{"formula": "cubic MgO", "sg": "Fm3̄m", "case": "Au_Mg defect, charge-state-specific ground-state geometry", "xc": "DFT-HSE06", "remark": "not checked against measurements", "relaxation volume (charge 0) [Å³]": 10.1}
{"formula": "Ru(dmbd)(CO)2 adsorbed on Al-terminated RuAl(100)", "case": "dmbd: 2,3-dimethylbutadiene", "xc": "r2SCAN+rVV10//rev-vdW-DF2", "remark": "the same calculation in rev-vdW-DF2 missed its lab check", "formation energy (against Ru(s), CH4(g), H2O(g) and H2(g)) [eV]": 8.13}
{"formula": "the gas-phase reaction Li(OiPr) → Li + OiPr", "xc": "CCSD(T)//PBE0-D3(BJ)", "remark": "not checked against measurements", "bond dissociation enthalpy at 298 K [kJ/mol]": 387.7}
{"formula": "Al in place of Hf at the 180° domain wall on (100) in polar orthorhombic (Pca21) HfO2", "case": "with the tetragonal pattern kept and the polar layers in register, charge -1, defect at (0, 0, 0) of the non-polar parent's cell, one defect per 51 Å² of wall, wall moving with oxygen staying in its cation tetrahedron", "xc": "r2SCAN+rVV10", "remark": "not checked against measurements; depends on the cell's width", "barrier for the same area of wall without the defect [eV]": 0.308}
{"formula": "interstitial H atom in the vicinity of the a-Al₂O₃/a-InGa₃Zn₂O₈ interface", "case": "amorphous Al₂O₃ layer, 5.7 Å away from interface 2, bonded to 1 oxygen when the charge is +1 and to 2 aluminum when it is -1, Fermi level at the top of the valence band of amorphous InGa₃Zn₂O₈, with respect to H₂ molecules", "xc": "HISS", "remark": "one site in one model; its depth differs with its charge; not checked against measurements", "formation energy (charge -1) [eV]": 5.30}
{"formula": "tetragonal Nb₄N₅", "sg": "I4/m", "case": "geometry optimized at the r²SCAN level", "xc": "DFT-PBEsol", "product ρλ of resistivity and mean free path (constant mean free path, along a) [×10⁻¹⁶ Ω m²]": 31.9, "product ρλ of resistivity and mean free path (constant mean free path, along c) [×10⁻¹⁶ Ω m²]": 7.07, "product ρλ of resistivity and mean free path (constant mean free path, from the conductivity's mean over directions) [×10⁻¹⁶ Ω m²]": 14.7}
{"formula": "substitution of C₃H₄N₂ for H₂O in aqueous [Hg(H₂O)₆]²⁺ to form [Hg(C₃H₄N₂)(H₂O)₅]²⁺", "case": "ligand, in any protonation state: pyrazole", "xc": "r2SCAN-D4/SMD//B3LYP-D4 with no outer waters", "remark": "the same calculation in ωB97M-V/SMD missed its lab check; the method's mean absolute error on like measurements is 8.8 log units", "log10 of the binding constant at 25 °C": 4.8}
{"formula": "F atom loss from gaseous HfH₂F₂ to form HfH₂F", "xc": "r2SCAN-D4//ωB97X-D3(BJ)", "remark": "not checked against measurements; a structure keeps a stray imaginary mode", "bond dissociation energy at 0 K [eV]": 7.24}
{"formula": "free-standing (110) slab of nonpolar orthorhombic (Pbcn) HfO₂ with 3 cation layers", "case": "pristine surface, indexed using lattice parameters 4.9, 5.7 and 5.2 Å", "xc": "one-shot HSE06 on r2SCAN+rVV10 orbitals and geometries", "remark": "this method missed its lab check; the k-mesh can miss a band edge", "ionisation energy (from the bulk band edge, mean of both faces) [eV]": 7.83}
{"formula": "W(110) (clean surface)", "case": "reaction Hf(NMe2)4 → Hf(NMe2)3* + NMe2* (Hf(NMe2)4 = tetrakis(dimethylamido)hafnium) at a full inhibitor layer of methanesulfonic acid (bound by MeSO3H → CH3SO3* + ½ H2; 6.1 per nm²), less one molecule per cell,, slab cell with a surface area of 1.48 nm²", "xc": "r2SCAN+rVV10", "remark": "not checked against measurements; a lower path may exist; from a constrained structure, not a true saddle; its electronic state is in doubt; the inhibitors move aside, over an unknown barrier", "activation barrier (from the adsorbed state) [eV]": 3.47}
{"formula": "the gas-phase dissociative electron attachment e⁻ + RuO2(OH)2 → RuO(OH)2 + O⁻", "xc": "CCSD(T)//ωB97X-D3(BJ)", "remark": "not checked against measurements; some of this molecule's thresholds have a large triples correction; a ground state's spin is unsure", "thermochemical threshold energy at 0 K [eV]": 3.00}
{"formula": "SiO₂/4H-SiC stack with (0001) and (000-1) interfaces", "case": "Si atom (bonded to 1 O at 1.61 Å, 2 C at 1.86 to 1.88 Å and 1 Si at 2.17 Å; bonded to the added Si; 0.6 Å into the 4H-SiC from the interface at the Si face (0001) of 4H-SiC) at Si on C's site (charge 0; 1.1 Å into the 4H-SiC from the interface at the Si face (0001) of 4H-SiC) in a stack", "xc": "r2SCAN ΔSCF on HSE06 geometries", "remark": "atoms' shifts narrowly missed their lab check; one small model of the interface; the frozen core made Si's shifts 12% too large in test molecules", "core-level Si 2p binding-energy shift (relative to the mean line inside the 4H-SiC without the defect) [eV]": -0.10}